Calculated properties

We ran BEEF-vdW on rev-vdW-DF2 geometries on an ordered monolayer of the phosphonic acid C10H6F17O3P (R-PO(OH)2 → RPO3* + H2, R = 1H,1H,2H,2H-perfluorodecyl) on bare Au(111) (2.75 molecules per nm², 1 per cell) (remark: this kind of calculation missed its lab check; such changes were mostly too negative; without the herringbone reconstruction) and found that its work function difference (coated minus uncoated) is 2.10 eV.
When an ordered monolayer of the thiol C11H25NS (R-SH → RS* + ½ H2, R = 11-aminoundecyl) on bare Rh(111) (5.36 molecules per nm², 1 per cell) is calculated with optB88-vdW on rev-vdW-DF2 geometries (remark: this kind of calculation missed its lab check; such changes were mostly too negative; noisy by about 0.05 eV), the work function difference (coated minus uncoated) is -2.19 eV.
When an ordered monolayer of the phosphonic acid C6H2F5O3P (R-PO(OH)2 → RPO3H* + H*, R = pentafluorophenyl, H* on a surface anion) on bare α-Al2O3(0001) (2.04 molecules per nm², 2 per cell) is calculated with BEEF-vdW on rev-vdW-DF2 geometries (remark: this kind of calculation missed its lab check; such changes were mostly too negative; protons moved, so the layer isn't quite the equation's product; includes a rearrangement of the surface), the work function change upon coating (vacuum level shift, no band bending) is 1.17 eV.
When an ordered monolayer of the carboxylic acid C11H5F17O2 (R-COOH → RCOO* + H*, R = 1H,1H,2H,2H-perfluorodecyl, H* on a surface anion) on pristine (0001) surface of hexagonal La2O3 (2.49 molecules per nm², 1 per cell) is calculated with optB88-vdW on rev-vdW-DF2 geometries (remark: this kind of calculation missed its lab check; such changes were mostly too negative; includes a rearrangement of the surface), the work function change upon coating (vacuum level shift, no band bending) is 0.45 eV.